DFT results

Task: estimate the HSE result for Ca2TiSnPN3 (Pm).
Answer: calculated lowest direct bandgap 0.928 eV